DFT results

Crystal & Symmetry & Case & Theory & Remark & Result \\
\hline
monoclinic Sb$_2$AsTe$_2$ & C2/m & - & HSE06 & - & calculated bandgap energy 0.00 eV \\
monoclinic Li2ZrO3 & C2/c & - & r2SCAN & - & bulk modulus B 110 GPa \\
double perovskite Sr$_2$GdTaO$_6$ & - & - & r2SCAN (on a learned potential's structures, which DFT didn't relax again where its forces were small, with any size correction from that potential's own relaxations) & here with no correction for the supercell's size & E$_m$ (O vacancy, 3D) 1.08 eV \\
rhombohedral In$_3$Te$_2$ & R-3m & $\mathrm{H_{i}}$ defect & r2SCAN+rVV10 & - & single-atom hydrogen binding energy in the host -0.75 eV; effective volume of one added hydrogen atom 15.6 Å³; net cell magnetic moment change ΔM for one added H atom 0.00 μB \\
tetragonal YRh$_4$Ga$_3$ & P4/mmm & - & r2SCAN & - & bulk modulus B 175 GPa \\
tetragonal CuAlGeTe$_4$ & I-4 & (101) face & r2SCAN+rVV10 & may be polar & E$_{surf}$ 0.54 J/m2 \\
tetragonal Ca$_5$Pd$_2$Sb & I4/mcm & - & r2SCAN & - & ΔE$_f$ -0.77 eV/atom \\
orthorhombic Mn$_3$Al$_2$B$_2$ & Cmmm & without spin polarization & r2SCAN & - & ΔE$_f$ -0.22 eV/atom \\
trigonal Li$_5$MgPb$_3$ & P3m1 & (0001) face & r2SCAN & - & r2SCAN energy change on adsorption of NH$_3$ without dissociation -0.69 eV \\
tetragonal TaNb$_2$Be$_2$ & P4/mbm & - & r2SCAN & - & theoretical density 8.99 g/cm^3; formation energy with respect to competing phases -6 meV atom⁻¹; cohesive energy (E$_{coh}$) 5.86 eV/atom; DOS(E$_F$) 0.84 per eV per atom \\
monoclinic Cu$_2$AlS$_3$ & Cc & - & r2SCAN+rVV10 & - & ΔE$_f$ -0.74 eV/atom \\
tetragonal TiBe$_{16}$Ge$_{15}$As$_{32}$ & P-4 & - & r2SCANh & - & theoretical density 4.84 g/cm^3; formation energy with respect to competing phases 19 meV atom⁻¹ \\